With ωB97M-V//r2SCAN+rVV10, we obtain for SiMe3Cl adsorbed on bare β-Ga2O3(010) (adsorbed as the whole molecule, 0.73 per square nanometre) (remark: not checked against measurements; the surface is metastable, as it has a lower form; at best metastable, as a reacted form is lower in r2SCAN+rVV10) an adsorption energy (negative if bound) of -1.16 eV.

With r2SCAN ΔSCF on r2SCAN+rVV10 geometries, we obtain for a Nb atom (bonded to H and 5 Cl) of intact adsorbed NbCl5 on Si(100)-(2×1) with two H atoms per dimer, one at each end (θ = 0.85 nm⁻²) (remark: its lab check passed, but had no case like this; its calibration, in a metal, may not carry over; less sure, as electrons probably drifted into a level that the hole pulls down; less sure for a transition metal in a compound) a core-level Nb 3d5/2 binding energy (from the vacuum level of the adsorbate-free surface, calibrated to one measured line) of 212.37 eV.

With HSE06 on r2SCAN geometries, we obtain for an O atom (bonded to 1 In and 3 Zn; 3.25 Å from the defect) at interstitial H (charge +1; as a hydroxyl; nearest metals In at 2.6 Å, In at 2.6 Å, Zn at 2.8 Å, In at 2.8 Å and Zn at 3.0 Å) in a-InGaZnO₄ at a low density of 4.75 g/cm³ (remark: such values missed their lab check; a learned potential made the glass) a quadrupole coupling C_Q of ¹⁷O of 1.86 MHz.

Calculations on GeNb3S6 [P63/mcm] (r2SCAN structure) with r2SCAN + Boltzmann transport with a constant mean free path (remark: this method missed its lab check; so anisotropic that a polycrystal's value can lie far from the mean) yield an ordinary weak-field Hall coefficient at 295 K (negative if electron-like) (field along a) of 10.7 ×10⁻¹⁰ m³/C, an ordinary weak-field Hall coefficient at 295 K (negative if electron-like) (field along c) of 14.7 ×10⁻¹⁰ m³/C and an ordinary weak-field Hall coefficient at 295 K (negative if electron-like) (averaged over directions) of 12.0 ×10⁻¹⁰ m³/C.